Calculated properties

- amorphous In-Ga-Zn oxide (In:Ga:Zn = 2:3:1), In atom (neighbours O at 2.09, 2.13, 2.15, 2.24, 2.26 and 2.31 Å; nearest metal In at 3.25 Å; 3.88 Å from the defect) at an O vacancy (charge +1; the missing O was bonded to 1 In, 1 Ga and 1 Zn; nearest metals Ga at 1.7 Å, Zn at 2.0 Å, In at 2.1 Å, In at 3.2 Å and Zn at 3.5 Å): LAK on r²SCAN geometries (remark: a learned potential made the glass; this form is never the stable one in HSE06) s-like net spin within the atom's PAW radius 0.002 electrons, spin-up minus spin-down p occupancy of the atom's PAW sphere 0.002 electrons, d-orbital spin population in the atom's PAW sphere 0.001 electrons
- amorphous Ga-Zn-O with Ga:Zn = 1:5, Zn atom (neighbours O at 1.93, 2.06 and 2.10 Å; nearest metal Zn at 2.90 Å; 1.84 Å from the defect) with the most spin in its sphere at an O vacancy (charge +1; the missing O was bonded to 4 Zn; nearest metals Zn at 1.8 Å, Zn at 2.3 Å, Zn at 2.5 Å, Zn at 2.7 Å and Zn at 3.1 Å): HSE06 on r²SCAN geometries (remark: a learned potential made the glass; it may ionize in a larger cell; this form is never the stable one in HSE06) s-like net spin within the atom's PAW radius 0.121 electrons, spin-up minus spin-down p occupancy of the atom's PAW sphere 0.060 electrons, d-orbital spin population in the atom's PAW sphere -0.006 electrons